Calculated properties

NbNi2Al (P63/mmc)
functional: PBEsol
elastic constant C33: 375.4 GPa
elastic constant C44: 74.82 GPa
Poisson's ratio (Hill average): 0.299
longitudinal speed of sound in a polycrystal: 6.553 km/s
transverse speed of sound in a polycrystal: 3.508 km/s
elastic Debye temperature: 492.7 K
measured: NbNi2Al (Heusler, Fm-3m): Debye temperature = 280 K

Sc8C3O (R-3m)
functional: r²SCAN
lattice constant a: 6.584 Å
lattice constant c: 16.28 Å

MgZrIrIn (F-43m), Cd atom occupying an In lattice site (Cd_In), substituted fraction x = 1/8
functional: HSE06
calculated gap between filled and empty levels: 0.000 eV

Nb5Mo (P4/mmm), Ti atom occupying a Nb lattice site (Ti_Nb) (site 1 of 3), substituted fraction x = 1/20
functional: HSE06
remark: doubtful: it includes the strain energy of another functional's geometry
substitution energy: 0.29 eV

ordered MnAsSe2.5S1.5 (P1)
functional: r²SCAN+rVV10
volume: 21.2 Å³/atom

α-mercury sulfide, Hf atom occupying a Hg lattice site (Hf_Hg), substituted fraction x = 1/12
functional: HSE06
calculated widest gap near the Fermi level: 0.266 eV
calculated gap between filled and empty levels: 0.155 eV
measured: undoped HgS (red HgS, P3121): band gap = 2.1 eV

PtSe4, Ir atom occupying a Pt lattice site (Ir_Pt) in a sheet, substituted fraction x = 1/4
functional: N12
calculated gap between filled and empty levels: 0.000 eV

CuF3 (C2/m), sheet, 1 layer
functional: r²SCAN+D4
cleavage energy: 0.19 J/m2

Pt2Cu3Zn3 (Pmmm), neutral Cu antisite on the Pt site (Cu_Pt), 32-site supercell, all Δμ = 0 relative to the elemental phases
functional: TM
remark: doubtful: it includes the strain energy of another functional's geometry
formation energy: 1.22 eV

ordered Sr1.5Ca0.5Zn (P4/mmm), (110)-oriented surface, 5.5 Å thick
functional: r²SCAN+SOC
remark: doubtful
density of states within about 0.2 eV of the Fermi level: 0.869 states/eV per atom

Al8Sb3P5 (C2)
functional: r²SCAN+rVV10
remark: doubtful: it includes the strain energy of another functional's geometry
energy of mixing from AlP and AlSb in the P42/mnm structure: 73.46 meV/atom

YLuCl2Br4 (C2)
functional: optB88-vdW
remark: doubtful
electron effective mass: 1.01 m_e